Simulation summary

Q: What does DFT-r2SCAN give for tetragonal Cu₂LaNdO₂S₂ (space group P4mm, #99)?
A: The nearest neighbours (Nd–O) is 2.33 Å, the nearest neighbours (La–O) is 2.35 Å and the nearest neighbours (Cu–S) is 2.40 Å.

Task: estimate the DFT-r2SCAN result for orthorhombic B₂FeSc (space group Pnma, #62).
Answer: electrons per atom (filled shells, Sc 3d) 1.9, band centre from the Fermi level (filled shells, Sc 3d) -2.35 eV, electrons per atom (filled shells, Fe 3d) 6.8, band centre from the Fermi level (filled shells, Fe 3d) -2.10 eV, electrons per atom (filled shells, B 2p) 2.7 and band centre from the Fermi level (filled shells, B 2p) -4.07 eV

Task: estimate the r2SCAN+rVV10 result for C12H8Br2CuN4Se2 (space group P-1).
Answer: field gradient Vzz (Cu) -6.41 ×10²¹ V/m², field gradient's asymmetry (Cu) 0.15, quadrupole coupling size (Cu) 34.1 MHz and highest NQR line (Cu) 17.1 MHz

Q: What does DFT-r2SCAN give for orthorhombic F₆FrGaMg (space group Imma, #74)?
A: The field gradient Vzz (Ga) is 5.03 ×10²¹ V/m², the field gradient's asymmetry (Ga) is 0.03, the quadrupole coupling size (Ga) is 20.8 MHz and the highest NQR line (Ga) is 10.4 MHz.